Computed values

crystal, case, method, remark, result
"Ba,W-codoped polar orthorhombic HfO₂ (Pca2₁) with 3.12% Ba and 3.12% W on the cation sites", "σ = 0, single SQS configuration, Hf₃₀BaWO₆₄", PBEsol, not checked against measurements, calculated bandgap energy (counting any defect levels) 2.2 eV
perovskite BaZrO3 with 1 Ga for Zr and 1 Nb for Zr in 8 formula units, "lowest arrangement found, stress-free, space group C2/m", HSE06 on r2SCAN+rVV10 geometries, not checked against measurements; its symmetry isn't settled, calculated bandgap energy 4.1 eV
"monoclinic Hf₀.₅Zr₀.₅O₂ (P21/c) alloyed with La and P at 3.12% and 3.12% of the metal sites, respectively", "σ = 0, single SQS configuration, Hf₁₅Zr₁₅LaPO₆₄", HSE06, not checked against measurements, calculated bandgap energy (counting any defect levels) 5.5 eV
"GaN in the flat-layer P6_3/mmc-type hexagonal structure (planarity imposed), with Mg on 8.33% and Ta on 4.17% of cation sites", "σ = 0, single SQS configuration, Ga₄₂Mg₄Ta₂N₄₈", r2SCAN, the same calculation in HSE06 missed its lab check, calculated bandgap energy (counting any defect levels) 1.8 eV
"Pca2₁ HfO₂:N (3.12% anion-site substitution, 1.56% of O sites vacant for charge compensation)", "(001) film at -2% biaxial strain, Hf32O61N2 cell, lowest unconstrained path found for polarization reversal in 32 formula units", HSE06 on r2SCAN+rVV10 geometries, -, calculated bandgap energy (at the transition state) 4.5 eV
bilayer of ZrSSe (Se-Zr-S from the bottom) on ZrSSe (S-Zr-Se from the bottom) in AbC AcB stacking, "site letters run upward through the stack, cations lowercase and anions uppercase", HSE06 on r2SCAN+rVV10 geometries, not checked against measurements, calculated bandgap energy 1.4 eV
wurtzite ZnO with hafnium substituted on 4.17% of cation sites and a compensating cation-vacancy concentration of 4.17% of cation sites, "zero stress, single Zn₄₄Hf₂O₄₈ SQS, lowest-energy unconstrained switching path found, 48 f.u. reversed", HSE06 on r2SCAN+rVV10 geometries, -, calculated bandgap energy (at the transition state) 2.6 eV
"perovskite BaTiO₃:Na,Ta (2 Na_Ba + 2 Ta_Ti per 8 f.u.)", "one SQS supercell relaxed to zero stress, Cm symmetry", DD-PBE0 on r2SCAN+rVV10 geometries, not checked against measurements, calculated bandgap energy 3.8 eV
anatase TiO2 with 1 Nd for Ti and 1 F for O in 16 formula units, "lowest arrangement found, stress-free, space group P1", LDA, not checked against measurements; 4f levels left out, calculated bandgap energy 2.1 eV
"vacancy-compensated Sc-doped Pca2₁ Hf₀.₅Zr₀.₅O₂, Sc on 12.5% of cation sites and vacancies on 3.12% of O sites", "(001) layer under equibiaxial strain of 0%, one Hf₁₄Zr₁₄Sc₄O₆₂ special quasi-random cell, domain-wall-free polarization reversal through the tetragonal phase", HSE06 on r2SCAN+rVV10 geometries, -, calculated bandgap energy (at the transition state) 5.5 eV
Y-doped antipolar orthorhombic Pbca HfO₂ with 12.5% Y on the cation sites and 3.12% charge-compensating O vacancies on the O sites, "+2% biaxial strain relative to the polar phase's (001) plane, lowest-energy orientation for this phase, one Hf₂₈Y₄O₆₂ SQS cell", PBEsol, not checked against measurements, calculated bandgap energy (counting any defect levels) 3.9 eV
"nitrogen-doped Hf₀.₅Zr₀.₅O₂, monoclinic P21/c polymorph, 3.12% anion-site substitution, 1.56% of O sites vacant as compensation", "0% biaxial strain relative to the polar phase's (111) plane, lowest-energy orientation for this phase, one Hf₁₆Zr₁₆O₆₁N₂ SQS cell", LDA, not checked against measurements; the monoclinic phase is strongly distorted, calculated bandgap energy (counting any defect levels) 3.4 eV
a 4-layer stack of GaS in AbbA CaaC AbbA BaaB stacking, "sites lettered from the bottom, anions in capitals", rev-vdW-DF2, not checked against measurements, calculated bandgap energy 1.8 eV
bilayer of HfSSe (S-Hf-Se from the bottom) in AbC AcB stacking, "site letters run upward through the stack, cations lowercase and anions uppercase", HSE06 on r2SCAN+rVV10 geometries, not checked against measurements, calculated bandgap energy 1.5 eV
"vacancy-compensated Gd-doped Pca2₁ HfO₂, Gd on 12.5% of cation sites and vacancies on 3.12% of O sites", "(001) film, +2% biaxial strain, one Hf₂₈Gd₄O₆₂ SQS, lowest-barrier unconstrained switching path found, 32 f.u.", HSE06 on r2SCAN+rVV10 geometries, 4f levels left out, calculated bandgap energy (at the transition state) 5.4 eV
tetragonal (P42/nmc) Hf0.5Zr0.5O2 with K on 6.25% of the cation sites and compensating vacancies on 4.69% of the O sites, "stress-free, one quasi-random Hf15Zr15K2O61 cell", r2SCAN+rVV10, "not checked against measurements; the tetragonal cell is distorted, and is tetragonal only on average", calculated bandgap energy (counting any defect levels) 4.5 eV